Crystal & Space group & Theory & Longitudinal speed of sound in a polycrystal [km/s] & Transverse speed of sound in a polycrystal [km/s] & Elastic Debye temperature [K] \\
\hline
Mn5Sn & Cmmm & PBEsol & 6.175 & 3.449 & 495.9 \\